First-principles data

1. InGaSe2 [R3m], sheet, 3 layers: TPSS (remark: doubtful) valence band maximum below the vacuum level 5.70 eV
2. niobium nitride (NbN) [I41md], (110) face, 5.1 Å thick film: DFT-PBEsol (remark: doubtful: the gap is so narrow that the bands may be crossed or inverted) calculated bandgap energy 0.13 eV; vs observed: bulk NbN (δ, cubic, Fm-3m): band gap 0 eV (a metal, no gap)